When a Si dangling bond (backed by two Si and one O) near the interface of La-doped HfO2/SiO2 on Si(001) (0.5 Å into the Si from interface 1, the upper (001) face of Si against SiO2, total charge 0, reaction: Si• + H2 → Si-H + H) is calculated with HISS (remark: one path at one site in one model; the released atom ends up bonded, not free; may include a change elsewhere in the stack; the same calculation in HSE06 missed its lab check), the initial-state energy relative to the isolated neutral dangling bond and gas-phase H₂ is 0.00 eV, the transition-state energy relative to the isolated neutral dangling bond and gas-phase H₂ is 0.92 eV and the ΔE(∞), reactants and products each at infinite separation is 0.82 eV.

We ran GGA-PBEsol on wurtzite Ga₀.₇₅Sc₀.₂₅N doped with 2.08% B on the cation sites (σ = 0, monodomain, single SQS configuration, Ga₃₅Sc₁₂BN₄₈) (remark: not checked against measurements) and found that its e33 is 1.50 C/m², its e31 is -0.52 C/m², its e15 is -0.25 C/m² and its clamped-film piezoelectric coefficient e31,f is -1.21 C/m².